- monoclinic ZrMo$_{2}$O$_{8}$ (space group C2/c), (001) slab: r²SCAN surface formation energy 0.56 J/m2
- monoclinic TiGe$_{2}$F$_{8}$ (space group Pc), (010) slab: r2SCAN+rVV10 surface formation energy 0.39 J/m2
- orthorhombic terbium nickel phosphide Tb$_{3}$Ni$_{4}$P$_{4}$ (space group Immm), (107) slab, no spin: r²SCAN surface formation energy 1.36 J/m2
- orthorhombic lanthanum iridium oxide La$_{2}$Ir$_{2}$O$_{7}$ (space group Cmc2$_{1}$), (010) slab: r²SCAN surface formation energy 0.74 J/m2
- orthorhombic lanthanum copper oxide La$_{3}$CuO (space group Cmcm), (130) slab: r²SCAN surface formation energy 0.77 J/m2
- tetragonal intermetallic ZrGaAl$_{2}$ (space group P4/mmm), (212) slab: r²SCAN surface formation energy 1.21 J/m2
- hexagonal intermetallic Pt$_{4}$InSn$_{3}$ (space group P6$_{3}$/mmc), (30$\bar{3}$1) slab: r²SCAN surface formation energy 1.24 J/m2
- hexagonal intermetallic Zr$_{2}$Pb (space group P6$_{3}$/mmc), (11$\bar{2}$0) slab: r²SCAN surface formation energy 1.21 J/m2
- Ca7CuZn8O16 (space group P21), (210) surface: r²SCAN surface formation energy 1.23 J/m2
- hexagonal thulium platinum arsenide TmPtAs (space group P$\bar{6}$m2), (11$\bar{2}$2) slab: r²SCAN surface formation energy 1.06 J/m2
- triclinic (C$_{3}$AsN$_{3}$BrF$_{7}$)(C$_{3}$AsN$_{3}$F$_{8}$)$_{3}$ (space group P1), (001) slab: r2SCAN+rVV10 surface formation energy 0.07 J/m2
- hexagonal aluminum zirconium nitride AlZr$_{4}$N$_{3}$ (space group P6$_{3}$/mmc), (10$\bar{1}$3) slab: r²SCAN surface formation energy 2.08 J/m2
- trigonal yttrium silver gallium oxide Y$_{2}$AgGaO$_{5}$ (space group P31m), (10$\bar{1}$0) slab: r²SCAN surface formation energy 1.03 J/m2
- Ho4GaSbS9 (space group Aea2), (110) surface: r²SCAN (remark: perhaps lowered by a distortion) surface formation energy 0.66 J/m2
- monoclinic lead lanthanum sulfide Pb$_{5}$La$_{2}$S$_{8}$ (space group C2/m), (11$\bar{1}$) slab: r2SCAN+rVV10 surface formation energy 0.41 J/m2
- orthorhombic cesium cadmium sulfide Cs$_{2}$Cd$_{3}$S$_{4}$ (space group Ibam), (011) slab: r2SCAN+rVV10 surface formation energy 0.47 J/m2
- orthorhombic intermetallic ReOs$_{3}$Ir$_{3}$ (space group Pbcm), (101) slab: r²SCAN surface formation energy 3.25 J/m2
- Ac2PS (space group R-3m), (10-14) surface: r²SCAN surface formation energy 0.67 J/m2
- cubic tantalum oxide Ta$_{2}$O$_{5}$ (space group Pm$\bar{3}$m), (211) slab: r²SCAN surface formation energy 0.44 J/m2
- Ta2NbW5Os (space group C2/m), (601) surface: r²SCAN surface formation energy 3.40 J/m2
- orthorhombic zirconium gallium silicide Zr$_{2}$GaSi$_{3}$ (space group Amm2), (001) slab: r²SCAN surface formation energy 1.67 J/m2
- TiMnAl (space group Imma), (010) surface: r²SCAN surface formation energy 1.81 J/m2
- monoclinic aluminum titanium oxide Al$_{2}$TiO$_{5}$ (space group C2/c), (10$\bar{1}$) slab: r²SCAN surface formation energy 1.08 J/m2
- monoclinic iron cobalt germanide FeCo$_{2}$Ge$_{4}$ (space group C2/m), (001) slab: r²SCAN surface formation energy 1.34 J/m2